DFT results

Compound & Space group & Functional & Remark & Result \\
\hline
tungsten carbide & No. 160 & DFT (r2SCAN) & - & mass that the first step takes up as Ni 119.9 % \\
YHf$_{6}$Ru$_{4}$Al & No. 123 & DFT (r2SCAN) & - & volume 18.8 Å³/atom \\
tetragonal ZnGeP$_{2}$(110)/cubic ZnS(110) heterojunction & - & r2SCAN+rVV10 with HSE06 band edges & - & valence offset (film less substrate) 1.26 eV; conduction offset (film less substrate) -0.274 eV \\
YRu$_{2}$Si$_{2}$ & No. 139 & DFT (r2SCAN) & - & net magnetic moment 0.00 μB/atom \\
hexagonal ZnO(10$\bar{1}$0)/wurtzite-derived Zn$_{2}$PN$_{3}$(100) heterojunction & - & r2SCAN+rVV10 with HSE06 band edges & - & valence offset (film less substrate) -0.673 eV; conduction offset (film less substrate) -2.36 eV \\
NaNbO3/NaSbO3 on Ba0.5Sr0.5TiO3(001) & - & a dielectric-dependent hybrid + SOC & - & hole barrier from the first layer into the second 0.565 eV; calculated first layer's gap 3.30 eV; calculated second layer's gap 2.95 eV \\
face-centered cubic Al(111)/hexagonal MgTe(11$\bar{2}$0) stack & - & r2SCAN+rVV10 & this method failed a lab check: work of separation & work of separation 0.419 J/m² \\
orthorhombic CrB(010)/B1 MgO(100) stack & - & r2SCAN+rVV10 & - & shortest distance across 2.09 Å; interface dipole 1.96 eV \\
TiN(100)/1L-MoTe$_{2}$ junction & - & r2SCAN+rVV10 & - & unrelaxed work of separation 0.812 J/m²; spacing 3.04 Å; work function of the contact 2.86 eV; change of vacuum level on adding the sheet 1.02 eV \\
Ge–Al$_{0.8125}$In$_{0.1875}$As heterointerface (substrate: GaAs(110)) & - & HSE06 + SOC & - & hole barrier from the first layer into the second 0.979 eV; calculated first layer's gap 0.711 eV; calculated second layer's gap 1.78 eV \\
β-Al$_{0.25}$In$_{0.5}$Ga$_{1.25}$O$_{3}$–β-In$_{0.25}$Al$_{0.75}$GaO$_{3}$ heterointerface (substrate: β-Al$_{0.25}$In$_{0.25}$Ga$_{1.5}$O$_{3}$($\bar{2}$01)) & - & a dielectric-dependent hybrid + SOC & this method failed a lab check: barrier for holes & hole barrier from the first layer into the second 0.263 eV \\
α-CaF$_{2}$(110)/cubic Cu$_{3}$NbS$_{4}$(110) heterojunction & - & r2SCAN+rVV10 with HSE06 band edges & - & valence offset (film less substrate) -4.27 eV; conduction offset (film less substrate) 2.64 eV \\